Within r2SCAN+rVV10 with HSE06 band edges, the fcc Au(100)/hexagonal CuScO$_2$(10$\bar{1}$0) interface (remark: this method failed a lab check: a barrier's change between two metals on one substrate) is found to have an E$_c$ − E$_F$ at the interface of 2.35 eV and an E$_F$ − E$_v$ at the interface of 1.31 eV.
Pd on a CdZnTe$_2$(001) substrate was studied in r2SCAN with HSE06 band edges (remark: this method failed a lab check: a barrier's change between two contacts on one III–V crystal; this method failed a lab check: a barrier's change between two nitrides or other such compounds on Si or Ge), where its E$_c$ − E$_F$ at the interface equals 0.727 eV and its E$_F$ − E$_v$ at the interface equals 0.750 eV.
the tetragonal Ta$_3$B$_2$(100)/TiO$_2$(110) (P4$_2$/mnm) interface was studied in r2SCAN+rVV10 with HSE06 band edges (remark: this method failed a lab check: a barrier's change between two metals on one substrate), where its E$_c$ − E$_F$ at the interface equals 0.470 eV and its E$_F$ − E$_v$ at the interface equals 2.90 eV.
Pd2Si on GaAs(110) was studied in r2SCAN with HSE06 band edges (remark: this method failed a lab check: a barrier's change between two contacts on one III–V crystal; this method failed a lab check: a barrier's change between two nitrides or other such compounds on Si or Ge), where its E$_c$ − E$_F$ at the interface equals 0.725 eV and its E$_F$ − E$_v$ at the interface equals 0.501 eV.
Ni(001) bonded to MgWO$_4$(010) was studied in r2SCAN+rVV10 with HSE06 band edges, where its E$_c$ − E$_F$ at the interface equals 0.731 eV.
Within r2SCAN+rVV10 with HSE06 band edges, the hexagonal Ti(10$\bar{1}$0)/cubic SiC$_2$N$_4$(100) interface, fit 2 (remark: this method failed a lab check: a barrier's change between two metals on one substrate) is found to have an E$_c$ − E$_F$ at the interface of 2.16 eV and an E$_F$ − E$_v$ at the interface of 3.41 eV.
Ni$_2$Si on an AlP(001) substrate was studied in r2SCAN with HSE06 band edges (remark: this method failed a lab check: a barrier's change between two contacts on one III–V crystal; this method failed a lab check: a barrier's change between two nitrides or other such compounds on Si or Ge), where its E$_c$ − E$_F$ at the interface equals 0.695 eV and its E$_F$ − E$_v$ at the interface equals 1.56 eV.
Within r2SCAN with hybrid band edges, a 4H-SiC channel with an amorphous Y$_{0.9}$Si$_{0.1}$O$_{1.55}$ dielectric (remark: a learned potential made the glass; this method failed a lab check: barrier for electrons) is found to have an electron tunneling barrier of 0.667 eV.